DFT results

Compound, System, Functional, Remark, "Oxygen partial atomic charge (IAO scheme, ground state) [e]"
Si₄O₅N₂/Si(001), O atom (bonded to 2 Si at 1.62 to 1.65 Å with an angle of 168°; 4.4 Å from the defect's centre; 0.5 Å into the amorphous Si4O5N2 from the interface) at an O vacancy with added H (charge 0; spin moment 1 μB; 0.3 Å into the amorphous Si4O5N2 from the interface) in a stack, HSE, one small model of the interface, -0.90